DFT results

Within LDA, CaO (-1.6% axial strain in the [111] direction) is found to have an electron effective mass m* of 0.54 mₑ. As measured, unstrained CaO (phase not stated) has an electron mass of 0.68 m_e (700 to 800 K, polaron, Hall mobility).

KLaTe$_2$ [R-3m] was studied in GGA-PBEsol, where its electron effective mass m* equals 0.53 mₑ.

Within r²SCAN, K$_2$PtBr$_4$ [P4/mmm] (+1% biaxial strain parallel to (001)) is found to have an electron effective mass m* of 0.75 mₑ.

Within GGA-PBEsol, beta-SrCN$_2$ (-0.8% biaxial strain parallel to (0001)) is found to have an electron effective mass m* of 0.58 mₑ.